{"compound": "orthorhombic TiNbPtAl5", "space_group": "No. 25", "method": "PBEsol", "bulk modulus B [GPa]": 137}
{"compound": "rhombohedral Al5P2Sb3", "space_group": "No. 160", "method": "PBEsol", "bulk modulus B [GPa]": 63}